Simulation summary

GW (G0W0@PBE) gives Al2O3 (space group R-3) a computed band gap of 8.63 eV. As measured, Al2O3 (sapphire, R-3c) has a band gap of 8.86 eV (perpendicular orientation).